Simulation summary

[r2SCAN, for the best-conducting or the mean polarisation] Lu3In in Pm-3m (remark: above a zero of ε1 at 0.79 eV that is too damped to count): energy of the lowest-lying plasmon mode for the most conducting or the mean polarization = 13.31 eV